monoclinic HfO₂(001) after amination, with bridge-bonded NH₂ at 3.8 nm⁻² and bridge-bonded OH at 3.8 nm⁻², O atom (bonded to C, and to Hf of the surface; accepting an H bond from N) of intact adsorbed HCOOH, surface coverage 0.95 nm⁻² / r2SCAN ΔSCF on r2SCAN+rVV10 geometries (remark: its lab check passed, but had no case like this; the surface is metastable, as it has a lower form; at best metastable, as a reacted form is lower; less sure, as electrons probably drifted into a level that the hole pulls down) / core-level O 1s binding energy (from the vacuum level of the adsorbate-free surface, calibrated to one measured line) 537.77 eV / core-level O 1s binding-energy shift (relative to the substrate's own line) 3.06 eV / final-state (screening) part of the O 1s shift (relative to the substrate's own line) 1.38 eV